Computed values

When Cd$_{Zr}$ in monoclinic ZrO$_2$ in P2$_1$/c (charge -1, spin 1/2, about C1 symmetry, nucleus: Zr with 7 O at 2.10 to 2.17 Å, 2.1 Å from the atom with the most spin) is calculated with HSE06 (remark: this charge is never the stable one; the isotropic part is numerically unsure by about 3 MHz; the isotropic part lacks core polarization), the ⁹¹Zr Fermi contact term A$_{iso}$ is 12.8 MHz.